At the r²SCAN+rVV10 level, Rh (111) on WO3 (−101) (monoclinic tungsten trioxide type) shows a spacing of 1.63 Å. At the r²SCAN+rVV10 level, La(111) on TaN(001) (rock salt structure) shows a spacing of 2.28 Å. At the r²SCAN+rVV10 level, Co (0001) on MgF2 (101) (rutile type) shows a spacing of 2.26 Å. According to r²SCAN+rVV10, Al (001) on Al2O3 (0001) (corundum structure) has a spacing of 2.10 Å. According to r²SCAN+rVV10, Al3Sc (111) on K-terminated KMgF3 (001) (cubic perovskite type) (remark: the interface didn't stay intact) has a spacing of 2.52 Å. At the r²SCAN+rVV10 level, Pt(111) on YF3(111) (β-YF3 structure) shows a spacing of 2.12 Å. At the r²SCAN+rVV10 level, Pt3Sn(111) on AlPO4(10−12) (berlinite structure) shows a spacing of 2.26 Å. According to r²SCAN+rVV10, Au (001) on BaWO4 (001) (scheelite type) has a spacing of 2.45 Å. At the r²SCAN+rVV10 level, Fe (110) on YF3 (111) (β-YF3 type) shows a spacing of 1.95 Å. At the r²SCAN+rVV10 level, Cu3Au (111) on La2O3 (0001) (A-type sesquioxide type) shows a spacing of 2.13 Å. According to r²SCAN+rVV10, Cu (111) on LaScO3 (010) (orthorhombic perovskite type) has a spacing of 1.78 Å. According to r²SCAN+rVV10, CuZn (110) on CuAlO2 (01−12) (delafossite type) has a spacing of 1.82 Å. At the r²SCAN+rVV10 level, Rh(111) on SiC(110) (zinc blende structure) shows a spacing of 1.95 Å. At the r²SCAN+rVV10 level, Ni (111) on B2O3 (01−11) (trigonal boria type) shows a spacing of 1.93 Å. At the r²SCAN+rVV10 level, Pd (001) on C (001) (diamond structure) shows a spacing of 1.81 Å. According to r²SCAN+rVV10, Bi (0001) on SnO2 (101) (rutile type) has a spacing of 2.12 Å.